## Sn$_2$Sc$_6$O (Fm$\bar{3}$m)
r²SCAN+rVV10 results
mass density: 4.89 g/cc
signed distance to the hull of all other phases (positive above): 42 meV/atom
cohesive energy E$_c$: 5.05 eV atom⁻¹
electronic density of states at the Fermi level N(E$_F$): 0.52 per eV per atom

## HfTe$_3$ (P2$_1$/m)
r²SCAN+rVV10 results
mass density: 8.00 g/cc
signed distance to the hull of all other phases (positive above): 13 meV/atom
cohesive energy E$_c$: 4.28 eV atom⁻¹
electronic density of states at the Fermi level N(E$_F$): 0.30 per eV per atom

## AlLiK$_2$P$_2$ (Ibam)
r²SCAN+rVV10 results
mass density: 2.13 g/cc
signed distance to the hull of all other phases (positive above): -81 meV/atom
cohesive energy E$_c$: 3.19 eV atom⁻¹

## Sr$_3$B$_2$O$_6$ (R$\bar{3}$c)
r²SCAN results
mass density: 4.26 g/cc
signed distance to the hull of all other phases (positive above): -80 meV/atom
cohesive energy E$_c$: 6.24 eV atom⁻¹

## VInO$_4$ (I4$_1$/amd)
r²SCAN results
mass density: 5.20 g/cc
signed distance to the hull of all other phases (positive above): 61 meV/atom
cohesive energy E$_c$: 5.29 eV atom⁻¹
experiment: VInO4 (phase not stated): density 4.61 g/cm³ (crystalline phase)

## Mn$_2$Th$_3$Ge$_7$ (Cmmm)
r²SCAN results
mass density: 8.97 g/cc
signed distance to the hull of all other phases (positive above): 64 meV/atom
cohesive energy E$_c$: 4.81 eV atom⁻¹
electronic density of states at the Fermi level N(E$_F$): 0.35 per eV per atom

## Al$_3$IrNb$_2$ (P6$_3$/mmc)
r²SCAN results
mass density: 8.22 g/cc
signed distance to the hull of all other phases (positive above): -38 meV/atom
cohesive energy E$_c$: 5.83 eV atom⁻¹
electronic density of states at the Fermi level N(E$_F$): 0.52 per eV per atom

## ZnY$_4$I$_5$ (C2/m)
r²SCAN+rVV10 results
mass density: 5.29 g/cc
signed distance to the hull of all other phases (positive above): -4 meV/atom
cohesive energy E$_c$: 3.84 eV atom⁻¹
electronic density of states at the Fermi level N(E$_F$): 0.35 per eV per atom